Simulation summary

With r2SCAN + T-matrix and Boltzmann transport, we obtain for a P-for-Ga substitution (P(Ga)) in α-Ga2O3 (defect conc. 1E20/cm³, charge 0) (remark: this method missed its lab check) a mean phonon scattering rate at 1.5 THz due solely to defect-induced IFC changes of 1.4 ns⁻¹, a mean phonon scattering rate at 2 THz due solely to defect-induced IFC changes of 5.0 ns⁻¹, a mean phonon scattering rate at 3 THz due solely to defect-induced IFC changes of 59 ns⁻¹, a mean phonon scattering rate at 4 THz due solely to defect-induced IFC changes of 100 ns⁻¹, a mean phonon scattering rate at 6 THz due solely to defect-induced IFC changes of 100 ns⁻¹ and a mean phonon scattering rate at 8 THz due solely to defect-induced IFC changes of 120 ns⁻¹.
With r2SCAN on r2SCAN+rVV10 geometries, we obtain for intact adsorbed acetic acid on hydroxylated monoclinic HfO2(-111), with 2.3 terminal OH and 2.3 bridging OH per nm² (coverage 0.76 per nm²) (remark: at best metastable, as a reacted form is lower) an adsorbate-induced vacuum level shift relative to the adsorbate-free surface of -0.32 eV.